Simulation summary

| compound | system | theory | remark | outward E_kin of SiF2 after escape (estimate for 20.26 eV recoil) [eV] |
|---|---|---|---|---|
| α-cristobalite SiO2(101) with 4.9 F per nm², then modified (O replaced by 2 F: 0.6 per nm²) | recoil ejection of Si from the surface, kick along the outward normal to the Si atom and not to its ligands, which has 2 Si-O and 2 Si-F bonds to the surface or its ligands and lies 1.00 Å below the highest atom, 1.63 nm² cell at 0 K | r2SCAN molecular dynamics | not checked against measurements | 1.87 |